Sr3V2Se7 (space group I4/mmm), under 1.5 GPa; r²SCAN; electronic DOS in a window of about ±0.4 eV centered on the Fermi energy: 0.559 states/eV per atom; spin polarization ratio near the Fermi energy: 69.93 %; maximum spin magnetic moment on a single atom: 1.449 μ_B
InGaS3 (space group Cmc21); r²SCAN+D3(BJ); CBM effective mass: 0.24 m_0
Au7Ni2 (space group P-31m), -1.5% uniaxial strain along [1-100]; HSE; computed band-gap energy: 0.00 eV
Ge6SnSe8 (space group R-3); B3LYP; computed band-gap energy: 1.29 eV